Simulation summary

TM gives rhombohedral Ca<sub>3</sub>La<sub>2</sub> (space group R-3m) a density of electronic states g(E) within roughly 0.4 eV on either side of the Fermi level of 1.367 states/eV per atom.
DFT-r2SCAN gives Ge substituting for Bi in BiAlF6 (space group R-3) (1 in 4) a net spin magnetization integrated over the cell of 1 μB and a maximum atom-resolved spin moment of 0.348 μB.
PBEsol+DMFT predicts that Ti3Ag3S8 (space group R-3m) has a largest paramagnetic-state d-shell local moment at long times of 0.065 μB, a largest instantaneous d-shell magnetic moment of 1.459 μB and an effective mass enhancement of 1.033.
DFT-HSE06 predicts that orthorhombic YbAgIn<sub>2</sub> (space group Cmcm) has an atomic volume of 25 Å^3/atom.